Formula  Symmetry  System  Method  Calculated energy gap [eV]
Sc-Ag-Au-Al compound Sc3AgAu2Al3  P31c  -  HISS  0.0
Mg-Y-Au-Ag compound MgYAuAg  -  thin film exposing the (110) face, approximately 7 Å thick, with Hg on the outermost Ag sites  DFT (PBEsol)  0.0
Li2SiO3  Cmc21  (110) surface, 14.0 Å film  DFT (r2SCAN)  5.0
Pd-Cu-Ga compound Pd7Cu4Ga  P-3m1  (10-10)-oriented surface, 3.7-Å-thick slab  DFT (r2SCAN)  0.0
SnPtO4 (tin platinum oxide)  I41md  (110)-oriented surface, 4.6-Å-thick slab  hybrid DFT (HSE06)  2.1
Zn2GeSi2O8  C2/m  -  DFT (r2SCAN)  2.8
SrAu2Al  Cmcm  -  DFT (PBEsol)  0.0
La5Ga2  C2/c  (001) surface, 8.7 Å film  hybrid DFT (HSE06)  0.0
Ca-Cd-Bi compound Ca2CdBi2  Cmc21  (100)-oriented surface, 9.5-Å-thick slab  HSE03+SOC  0.2
Ir3Co4Pt  P4mm  (110) surface, 9.3 Å film  hybrid DFT (HSE06)  0.0
KBaSb  P63/mmc  -  DFT (PBEsol)  0.2
Hf3Rh2CuGaAl2  Amm2  (010) surface, 12.4 Å film  HISS  0.0
Zr-Ti compound ZrTi4  I4/m  -  HSEsol  0.0
Rh3Cu  R-3m  -  DFT-LDA  0.0
Lu2CAt2  P-3m1  -  OFR2  0.2
Sc2Ni3Si (scandium nickel silicide)  P63/mmc  (10-10)-oriented surface, 12.8-Å-thick slab  hybrid DFT (HSE06)  0.0
Mg4ZnSe5 (magnesium zinc selenide)  R3m  (11-20)-oriented surface, 8.3-Å-thick slab  hybrid DFT (HSE06)  3.5
Ir-Pt compound IrPt2  -  thin film exposing the (10-10) face, ~12 Å thick ({211} of the parent cubic lattice), outermost Pt replaced by Ni  DFT-LDA  0.0
TiTa2NbC4 (titanium tantalum niobium carbide)  P4/mmm  (110)-oriented surface, 8.8-Å-thick slab  DFT (PBEsol)  0.0
Hf-Mo-Pd compound Hf4MoPd  P4/mmm  (110)-oriented surface, 4.7-Å-thick slab  optB88-vdW  0.0
TaTi4C5  I4/m  (001) surface, 4.3 Å film  hybrid DFT (HSE06)  0.0
Ta-Nb-Fe compound Ta3Nb2Fe  Cmmm  (010)-oriented surface, 13.5-Å-thick slab  hybrid DFT (HSE06)  0.0
LaAuAgGe2 (lanthanum gold silver germanide)  I-4m2  (100)-oriented surface, 6.5-Å-thick slab  HISS  0.0
Sc3Ru2PdIn3  P-62m  (10-10) surface, 6.6 Å film  hybrid DFT (HSE06)  0.0